Computed values

Q: What does r2SCAN give for the Al-O pair (Al on Ru's site and interstitial O) in Ru in P63/mmc (96-site supercell, 1.75 Å apart, sharing no host neighbours, O beside 3 Ru)?
A: The shortest O-Ru interatomic distance is 1.94 angstrom.